DFT results

| Crystal | Space group | Theory | Remark | Result |
|---|---|---|---|---|
| ordered Zr0.8Ti0.2N | I4/m | r²SCAN | - | elastic stiffness C11 514 GPa; elastic stiffness C12 148 GPa; elastic stiffness C13 122 GPa; elastic stiffness C33 559 GPa; elastic stiffness C44 130 GPa; elastic stiffness C66 152 GPa |
| CuAu3Ge | P2_1/m | r²SCAN | - | V/N 17 Å³ per atom |
| BaCr(PO4)2 | P-3 | r²SCAN+U shifted to the HSE06 gap | - | RI at 589 nm (polarization ⊥ c) 2.57; refractive index nc at 589 nm 2.25 |
| Na3Cr3TiO8 | R-3m | HSE06 | - | calculated E_gap 4.0 eV |
| Sr3InP | C2/m | r²SCAN+rVV10 | - | σ_abs/V for a small spherical nanoparticle in water at λ = 400–700 nm 21 μm²/μm³; σ_abs/V for a small spherical nanoparticle in water at λ = 700–1350 nm 6.3 μm²/μm³ |
| Rb2AgInF6 | Fm-3m | HSE06 | - | calculated E_gap 3.7 eV |
| PtInTe4 | C2/m | r²SCAN+rVV10 | - | Im ε_inter at ħω = 0.5 eV 26; Im ε_inter at ħω = 0.75 eV 29; Im ε_inter at ħω = 1 eV 28; Im ε_inter at ħω = 1.25 eV 32; Im ε_inter at ħω = 1.5 eV 30; Im ε_inter at ħω = 2 eV 25 |
| IrZn4 | Im-3m | r²SCAN | - | calculated E_gap 0.0 eV |
| YZr4Rh5 | P4/mmm | r²SCAN | metallic, and in good metals electrons carry most of the heat | Pugh ratio (K/G) 4.14; P-wave velocity VP 4.72 km/s; transverse wave speed cT 2.02 km/s; average speed of sound 2.28 km/s; Debye characteristic temperature 258 K; theoretical minimum κL 0.70 W/(m·K) |
| Y6Si2BiSe3 | C2/m | r²SCAN+rVV10 | - | ε′(633 nm) 5.7; absorptive part ε2 of the complex permittivity for 633 nm light 10 |
| phosgenite (Pb2(CO3)Cl2) | - | r²SCAN | - | O 2p orbital occupancy per atom 4.7; occupied O 2p band centre relative to the VBM -3.36 eV; Cl 3p orbital occupancy per atom 5.5; occupied Cl 3p band centre relative to the VBM -1.45 eV |
| CaPdBi | Pnma | r²SCAN | - | mean ε2 over 800–2500 nm (interband only, no Drude term) 18 |
| C13H20N2O5 | C2/c | r²SCAN+rVV10 | - | mean Bader charge on carbon atoms 0.51 e; mean Bader charge on hydrogen atoms 0.10 e; mean Bader charge on oxygen atoms -1.22 e; mean Bader charge on nitrogen atoms -1.31 e |
| B2 ScPt | Pm-3m | r²SCAN | - | closest Sc–Pt contact distance 2.84 Å |
| SrLaAgTeSe2 | Cmcm | r²SCAN+rVV10 | - | EFG Vzz (Ag) 3.03 ×10²¹ V/m²; EFG asymmetry parameter η at the Ag site 0.11; EFG Vzz (Sr) -3.31 ×10²¹ V/m²; EFG asymmetry parameter η at the Sr site 0.09; absolute value of eQV_zz/h at the strontium nucleus 24.4 MHz; highest-frequency Sr NQR line 4.06 MHz |
| CaY2O2 | I4/mmm | r²SCAN+rVV10 | - | perceptual lightness L* 74; CIELAB red-green coordinate a* -9; colour coordinate b* 48; chroma C* 49 |
| BaAlSn | P-6m2 | r²SCAN | - | Im ε_inter at ħω = 3 eV 15; Im ε_inter at ħω = 5 eV 6.6 |
| Ba2GeTe2F2 | P-4m2 | r²SCAN+rVV10 shifted to the HSE06 gap | - | RI at 589 nm (polarization ⊥ c) 3.43; refractive index nc at 589 nm 3.05 |
| LaMnCuC | P4/nmm | r²SCAN | - | g(EF) 0.31 per eV per atom |
| Sr3Al2Ge3 | Cmcm | r²SCAN | - | g(EF) 0.090 per eV per atom |
| RbNpTaO6 | Imma | r²SCAN | - | electron effective mass me* along the b direction 2.1 m_0; conduction-band effective mass along c 5.0 m_0; electron effective mass me* along the a direction 8.7 m_0 |
| Ba2AgBi3 | Pmm2 | r²SCAN+rVV10 | - | formation energy from the elements -0.7 eV/atom |
| V6FeCo | I4/mmm | r²SCAN | - | net magnetic moment μ 0.0 μB/atom |
| Ni2RhP | Cmcm | r²SCAN | - | V/N 12 Å³ per atom |